DFT results

| Formula | System | Theory | Result |
|---|---|---|---|
| gaseous GeH2(py) | name: dihydrido(pyridine)germanium | ωB97M-V//ωB97X-D3(BJ) | Ge 4p contribution to the hole orbital after ionisation without geometry relaxation 60 %; Ge 4s contribution to the hole orbital after ionisation without geometry relaxation 21 %; H 1s contribution to the hole orbital after ionisation without geometry relaxation 15 %; r_rms (ionized orbital, vertical ionization) 1.7 Å |
| gaseous Ge(vinyl)2 | name: divinylgermanium | ωB97M-V//ωB97X-D3(BJ) | Ge 4p contribution to the hole orbital after ionisation without geometry relaxation 48 %; Ge 4s contribution to the hole orbital after ionisation without geometry relaxation 21 %; C 2p contribution to the hole orbital after ionisation without geometry relaxation 17 %; H 1s contribution to the hole orbital after ionisation without geometry relaxation 8 %; r_rms (ionized orbital, vertical ionization) 1.8 Å |
| gaseous GeH2(CF3) | name: dihydrido(trifluoromethyl)germanium | ωB97M-V//ωB97X-D3(BJ) | Ge 4p contribution to the hole orbital after ionisation without geometry relaxation 71 %; Ge 4s contribution to the hole orbital after ionisation without geometry relaxation 10 %; H 1s contribution to the hole orbital after ionisation without geometry relaxation 7 %; F 2p contribution to the hole orbital after ionisation without geometry relaxation 4 %; hole-orbital weight outside the occupied free-atom shells (vertical ionization) 5 %; r_rms (ionized orbital, vertical ionization) 1.6 Å |
| gaseous GeH2(AsH3) | name: (arsine)dihydridogermanium | ωB97M-V//ωB97X-D3(BJ) | Ge 4p contribution to the hole orbital after ionisation without geometry relaxation 56 %; Ge 4s contribution to the hole orbital after ionisation without geometry relaxation 22 %; H 1s contribution to the hole orbital after ionisation without geometry relaxation 18 %; r_rms (ionized orbital, vertical ionization) 1.7 Å |